At the r2SCAN meta-GGA level, LaAuAl [No. 12] shows a density of 7.920 g/cm3, a mean NN distance of 2.753 Å, a lattice parameter a of 10.78 Å, a unit cell dimension b of 4.631 Å, a lattice parameter c of 6.172 Å and a ∠(a, c) of the conventional cell of 98.89 °.
According to DFT (PBEsol), FeCo5Ga4 [No. 123] (under biaxial strain of +1.6% in the (100) plane) has a total magnetic moment per atom of 0.55 μB/atom.